Calculated properties

Within SevenNet-0 (machine-learned potential), Ba2ZrNbO6 (P4/mmm) (remark: without LO-TO splitting) is found to have a highest zone-center phonon of 594 cm-1.
Ge₂InSbSe₅ (R3m) was studied in revTPSS (remark: doubtful: it includes the strain energy of another functional's geometry), where its formation energy equals -0.32 eV/atom.
A 2D form of BP was studied in DFT-LDA, where its lowest optical phonon at the zone centre (negative if imaginary) equals 315.6 cm⁻¹.
Within DFT (PBEsol), Zr4Al2SbP (Pm) (+1.5% biaxial strain in the (001) plane) is found to have a lattice constant a of 5.516 Å, a lattice constant b of 3.943 Å, a lattice constant c of 7.129 Å, a density of 6.121 g/cm³, a mean distance to the nearest neighbour of 2.689 Å and a shortest distance from P to its first shell of neighbours of 2.544 Å.
Within PET-OMAD-S (machine-learned potential), Zr3Ta2Nb2N7 (R3m) is found to have a formation energy of -1.50 eV/atom.
A sheet of SnS2 was studied in MS2, where its ionization potential equals 7.06 eV.
Within DFT (PBE), forsterite (Mg₂SiO₄) is found to have a hole mass (harmonic mean over directions) of 2.210 m_e.
SiSe₂ (I-42d) (keeping the GeSe₂ lattice) was studied in r2SCAN meta-GGA, where its computed smallest direct gap equals 2.801 eV.
Within DFT (PBE), Mg₂SnGeO₆ (R3) (under biaxial strain of +2% in the (11-20) plane) (remark: doubtful) is found to have a hole mass (harmonic mean over directions) of 1.955 m_e.
CsCl-type CsAu (Pm-3m) (+2.4% uniaxial strain along [001], other dimensions held) was studied in SevenNet-l3i5+D3(BJ) (machine-learned potential), where its lowest optical phonon at the zone centre (negative if imaginary) equals 56.03 cm⁻¹.
Within MACE-MPA-0 (machine-learned potential), TiMoSi4 (F222) is found to have a formation energy of -0.52 eV/atom.
Ga₅As₃Sb₂ (R3m) (under biaxial strain of -0.5% in the (0001) plane) was studied in DFT (PBE), where its lattice constant a equals 4.183 Å, its lattice constant c equals 51.58 Å, its density equals 5.207 g/cm³, its mean distance to the nearest neighbour equals 2.524 Å, its shortest distance from As to its first shell of neighbours equals 2.484 Å and its longest distance from As to its first shell of neighbours equals 2.540 Å.
Within DFT (PBE), ZrWSi₄ (C2/m) is found to have a density of 7.042 g/cm³, a mean distance to the nearest neighbour of 2.660 Å, a lattice constant a of 8.814 Å, a lattice constant b of 3.268 Å, a lattice constant c of 6.811 Å and a β of the conventional cell of 111.4 °.
Within DFT (PBEsol), ScAlN₂ (I-42d) is found to have a volume of 12.3 Å³/atom.
Within GFN1-xTB (tight binding), B₄N₃P (R-3m) (shear strain of +4.5% between the [1-100] and [11-20] directions) is found to have an electron effective mass of 1.05 m_e.
eitelite Na₂MgC₂O₆ (P = 2.5 GPa) was studied in DFT (PBE), where its static dielectric constant equals 6.8.
A 2D form of Al₂SeS was studied in DFT (PBEsol), where its mean distance to the nearest neighbour equals 2.383 Å, its height between the outermost atoms equals 4.841 Å, its lattice constant a equals 3.633 Å and its mean distance from the Al site to its 4 nearest neighbours equals 2.433 Å.
Within HSE06@PBE, PbCdS₂ (P3m1) (keeping the PbCdSe₂ lattice) is found to have a computed band gap of 2.05 eV.
MoTaSi₂ (R-3m) was studied in PET-MAD-S 1.6 (machine-learned potential), where its lowest optical phonon at the zone centre (negative if imaginary) equals 70.83 cm⁻¹.
Ru₃Pt (Pm-3m) was studied in DFT (PBE), where its bulk modulus equals 299 GPa.
AuAg2Sn (Fm-3m) was studied in DFT (PBE) (remark: without LO-TO splitting), where its highest zone-center phonon equals 116 cm-1.
WMoS₂Se₂ (Pm) was studied in DFT (PBE) (remark: doubtful), where its electron effective mass equals 0.57 m_e.
Within DFT (PBE), RuRhCo₂ (Cm) (+2% biaxial (010) strain at constant perpendicular cell length) is found to have a magnetic moment of 0.85 μB/atom.
Experiment gives MnAl (τ, P4/mmm) an ordered moment of 1.94 μB (for Mn). MnAl (Pm-3m) was studied in DFT (PBE), where its density of states within about 0.2 eV of the Fermi level equals 0.964 states/eV per atom, its mean Fermi velocity equals 2.719 10⁵ m/s, its spin polarisation near the Fermi level equals -66.17 % and its largest spin moment on one atom equals 2.149 μB.
PbSi5C4Ge2 (Pmm2) was studied in DFT (PBEsol) (remark: doubtful: it includes the strain energy of another functional's geometry), where its formation energy equals 0.43 eV/atom.
Within PBE0@PBE, Hg₂MgZnS₄ (P3m1) (ordered, space group P3m1, 40% unlike pairs) is found to have a computed band gap of 2.29 eV.
Within revPBE, Na₂LiBiO₄ (P-6m2) is found to have a lowest optical phonon at the zone centre (negative if imaginary) of -89.95 cm⁻¹.
Within DFT (PBEsol), Al₂NP (P3m1) (+2.4% biaxial (10-10) strain at constant perpendicular cell length) (remark: without LO-TO splitting) is found to have a highest zone-center phonon of 603 cm-1.
Within DFT-LDA, Sn₂ZrTiO₆ (Pmm2) (+3% strain applied along the [001] axis) is found to have an electron effective mass of 0.34 m_e.
Within DFT (PBEsol), Cs₂PtC₂ (P-3m1) (+4.5% axial strain along [0001] at fixed cross-section) (remark: doubtful) is found to have a hole mass (harmonic mean over directions) of 0.511 m_e.
Within PBE+D3(BJ), V₂Sn₂S₇Se (P3m1) is found to have a formation energy of -0.65 eV/atom.
Within DFT (PBE), InGa₂AlO₆ (Cm) is found to have a volume of 11.6 Å³/atom.